Calculations on a Si atom (bonded to 2 H and 2 Cl, and to 2 N of the surface) of intact adsorbed SiH2Cl2 on NH$_{2}$- and NH-covered beta-phase Si$_{3}$N$_{4}$(10$\bar{1}$0) (4.5 and 4.5 per nm², respectively) (θ = 0.76 nm⁻²) with r2SCAN ΔSCF on r2SCAN+rVV10 geometries (remark: not checked against measurements) yield a Si 2p3/2 XPS chemical shift vs. Si bonded to 2 H and 2 Cl in SiH$_{2}$Cl$_{2}$ vapor of -3.46 eV, an initial-state Si 2p3/2 binding-energy shift vs. Si bound to 2 H and 2 Cl in SiH$_{2}$Cl$_{2}$(g) of -1.89 eV and a final-state component of the Si 2p3/2 CLS vs Si bonded to 2 H and 2 Cl in SiH$_{2}$Cl$_{2}$(g) of -1.57 eV.
With PBEsol ΔSCF on r2SCAN+rVV10 geometries, we obtain for a Si atom (bonded to 2 H, and to 2 O and 2 Hf of the surface) of intact adsorbed SiH2 on amorphous HfO$_{2}$ surface at a coverage of 6.7 OH per nm² (θ = 0.84 nm⁻²) (remark: not checked against measurements; one small patch, and a learned potential made the glass; at best metastable, as a reacted form is lower; a bond of the surface opens) an E$_{B}$(Si 2p3/2) − E$_{B}$(Si 2p3/2 of Si bonded to 2 H in gas-phase SiH$_{2}$) of -3.38 eV.